DFT results

crystal	symmetry	theory	result
KBaHg$_{6}$	P$\bar{6}$m2	DFT-r2SCAN	bulk resistivity times mean free path along the axis where the product is largest 23.0 ×10⁻¹⁶ Ω m²
Y$_{3}$Mg$_{3}$RhPd$_{2}$	P$\bar{6}$2m	DFT-r2SCAN	bulk resistivity times mean free path along the axis where the product is largest 29.9 ×10⁻¹⁶ Ω m²
BaMg$_{2}$Ir	Cmcm	DFT-r2SCAN	bulk resistivity times mean free path along the axis where the product is largest 22.6 ×10⁻¹⁶ Ω m²
Cu$_{2}$Te$_{2}$Se	P$\bar{1}$	DFT-r2SCAN	bulk resistivity times mean free path along the axis where the product is largest 148 ×10⁻¹⁶ Ω m²
HfTa$_{4}$Nb$_{3}$	P4/mmm	DFT-r2SCAN	bulk resistivity times mean free path along the axis where the product is largest 5.63 ×10⁻¹⁶ Ω m²
Fe2Ni8Pd	C2/m	DFT-r2SCAN	bulk resistivity times mean free path along the axis where the product is largest 12.0 ×10⁻¹⁶ Ω m²; degree of transport spin polarisation 74 %
Cu3NiTi8S16	R3m	DFT-r2SCAN	bulk resistivity times mean free path along the axis where the product is largest 39.1 ×10⁻¹⁶ Ω m²; degree of transport spin polarisation 37 %
ordered Ba$_{0.25}$Ca$_{0.75}$Au	P4/mmm	DFT-r2SCAN	bulk resistivity times mean free path along the axis where the product is largest 13.4 ×10⁻¹⁶ Ω m²
La$_{2}$Pt$_{2}$In	Cmmm	DFT-r2SCAN	bulk resistivity times mean free path along the axis where the product is largest 23.8 ×10⁻¹⁶ Ω m²
Zr$_{2}$AgIn$_{2}$	C2/m	DFT-r2SCAN	bulk resistivity times mean free path along the axis where the product is largest 28.2 ×10⁻¹⁶ Ω m²
Mg$_{3}$Au$_{4}$	I4/mmm	DFT-r2SCAN	bulk resistivity times mean free path along the axis where the product is largest 12.0 ×10⁻¹⁶ Ω m²
Y$_{2}$TiRh$_{2}$	C2/c	DFT-r2SCAN	bulk resistivity times mean free path along the axis where the product is largest 37.2 ×10⁻¹⁶ Ω m²
Mg$_{4}$Pd$_{2}$Sn$_{5}$	P2/m	DFT-r2SCAN	bulk resistivity times mean free path along the axis where the product is largest 19.0 ×10⁻¹⁶ Ω m²
SrLaGe$_{3}$	Cmcm	DFT-r2SCAN	bulk resistivity times mean free path along the axis where the product is largest 45.4 ×10⁻¹⁶ Ω m²
Mg3Si2	P4/mbm	DFT-r2SCAN	bulk resistivity times mean free path along the axis where the product is largest 24.5 ×10⁻¹⁶ Ω m²
SrMg$_{2}$AuSi	I4mm	DFT-r2SCAN	bulk resistivity times mean free path along the axis where the product is largest 21.5 ×10⁻¹⁶ Ω m²
Mg$_{2}$AgAu$_{2}$	C2/m	DFT-r2SCAN	bulk resistivity times mean free path along the axis where the product is largest 12.4 ×10⁻¹⁶ Ω m²
Ca$_{2}$PdGa$_{10}$	I4/mmm	DFT-r2SCAN	bulk resistivity times mean free path along the axis where the product is largest 39.9 ×10⁻¹⁶ Ω m²
Ca$_{2}$Pd$_{2}$Ag	C2/c	DFT-r2SCAN	bulk resistivity times mean free path along the axis where the product is largest 26.4 ×10⁻¹⁶ Ω m²
SrCu$_{2}$Sb$_{2}$	P4/nmm	DFT-r2SCAN	bulk resistivity times mean free path along the axis where the product is largest 52.4 ×10⁻¹⁶ Ω m²
V$_{2}$Ir$_{2}$Pd	P4/mbm	DFT-r2SCAN	bulk resistivity times mean free path along the axis where the product is largest 19.7 ×10⁻¹⁶ Ω m²
Sr3Cu9Ga2	Immm	DFT-r2SCAN	bulk resistivity times mean free path along the axis where the product is largest 40.4 ×10⁻¹⁶ Ω m²
NiRhCu$_{4}$	P4/mmm	DFT-r2SCAN	bulk resistivity times mean free path along the axis where the product is largest 11.5 ×10⁻¹⁶ Ω m²; degree of transport spin polarisation 22 %
LuOsB$_{2}$	Pnma	DFT-r2SCAN	bulk resistivity times mean free path along the axis where the product is largest 33.4 ×10⁻¹⁶ Ω m²
Ba8MgZn2	C2/m	DFT-r2SCAN	bulk resistivity times mean free path along the axis where the product is largest 75.5 ×10⁻¹⁶ Ω m²; degree of transport spin polarisation 14 %
SrIn$_{7}$Sn$_{4}$	P$\bar{1}$	DFT-r2SCAN	bulk resistivity times mean free path along the axis where the product is largest 28.7 ×10⁻¹⁶ Ω m²
Zr$_{2}$AgAl	Pmmm	DFT-r2SCAN	bulk resistivity times mean free path along the axis where the product is largest 23.4 ×10⁻¹⁶ Ω m²
ordered ZrSb$_{0.5}$As$_{0.5}$	R3m	DFT-r2SCAN	bulk resistivity times mean free path along the axis where the product is largest 305 ×10⁻¹⁶ Ω m²
AgGa$_{2}$Al	P3m1	DFT-r2SCAN	bulk resistivity times mean free path along the axis where the product is largest 8.25 ×10⁻¹⁶ Ω m²
In5Ga2Bi5	C2/m	r2SCAN+rVV10	bulk resistivity times mean free path along the axis where the product is largest 31.3 ×10⁻¹⁶ Ω m²
FeNiP	P$\bar{6}$2m	DFT-r2SCAN	bulk resistivity times mean free path along the axis where the product is largest 34.2 ×10⁻¹⁶ Ω m²
Ba$_{3}$Au$_{2}$Si$_{4}$	C2/m	DFT-r2SCAN	bulk resistivity times mean free path along the axis where the product is largest 59.3 ×10⁻¹⁶ Ω m²